{"compound": "K2CdSnS4", "space_group": "I-42m", "system": "(001) surface, 10.1 Å film", "method": "DFT (PBEsol)", "conduction band minimum below the vacuum level [eV]": 5.47}
{"compound": "Ga3N2P (010)", "space_group": "Cmc21, No. 36", "system": "8.8 Å film", "method": "PBEsol+D3", "conduction band minimum below the vacuum level [eV]": 3.79}
{"compound": "Bi2Sb2S3Te3", "space_group": "P2/m, No. 10", "system": "freestanding sheet, 3 layers", "method": "HISS", "conduction band minimum below the vacuum level [eV]": 4.86}
{"compound": "SnCs2Cl2I2 (100)", "space_group": "I4/mmm, No. 139", "system": "8.3 Å film", "method": "hybrid DFT (HSE06)", "conduction band minimum below the vacuum level [eV]": 2.55}
{"compound": "Ga2AgAsSe2 (100)", "space_group": "I-4m2, No. 119", "system": "8.0 Å film", "method": "HSE12", "conduction band minimum below the vacuum level [eV]": 4.27}
{"compound": "CaSb2F12", "space_group": "P-1, No. 2", "system": "freestanding sheet, 1 layer", "method": "HSE06+D3", "conduction band minimum below the vacuum level [eV]": 4.95}
{"compound": "SnFBr", "space_group": "P21/m, No. 11", "system": "freestanding sheet, 2 layers", "method": "HSEsol", "conduction band minimum below the vacuum level [eV]": 1.90}
{"compound": "Cd2SiO4 (cadmium orthosilicate)", "space_group": "Fddd, No. 70", "system": "(001) surface, 5.9 Å film", "method": "hybrid DFT (HSE06)", "conduction band minimum below the vacuum level [eV]": 4.79}
{"compound": "Ga2SeS", "system": "neutral Se-on-Ga antisite defect (Se_Ga) (next to 1 Ga, 1 S and 2 Se) in a sheet, 32-atom cell", "method": "DFT (PBEsol)", "remark": "doubtful", "conduction band minimum below the vacuum level [eV]": 5.14}
{"compound": "Sr3AsBi (100)", "space_group": "Pmmn, No. 59", "system": "4.8 Å film", "method": "hybrid DFT (HSE06)", "conduction band minimum below the vacuum level [eV]": 2.64}
{"compound": "MgNaRbO2", "system": "thin (001)-oriented layer, about 9 Å thick (on the ordered crystal's own axes), with K for the outermost Rb", "method": "hybrid DFT (HSE06)", "conduction band minimum below the vacuum level [eV]": 1.44}
{"compound": "MgRbSb (100)", "space_group": "P4/nmm, No. 129", "system": "17.0 Å film", "method": "r2SCAN+D3(BJ)", "conduction band minimum below the vacuum level [eV]": 2.23}
{"compound": "double perovskite RuNiLa2O6 (010)", "system": "11.3 Å film", "method": "HISS", "conduction band minimum below the vacuum level [eV]": 3.27}
{"compound": "NaO (sodium peroxide)", "space_group": "Immm, No. 71", "system": "(010) surface, 19.4 Å film", "method": "r2SCAN+rVV10", "conduction band minimum below the vacuum level [eV]": 2.12}
{"compound": "SiN2 (110)", "space_group": "Pa-3, No. 205", "system": "7.9 Å film", "method": "DFT-LDA", "conduction band minimum below the vacuum level [eV]": 5.19}
{"compound": "MgSb2F8", "system": "neutral missing F atom (v_F) (site 1 of 3) in a sheet, 33-atom cell", "method": "DFT (r2SCAN)", "remark": "doubtful", "conduction band minimum below the vacuum level [eV]": 2.68}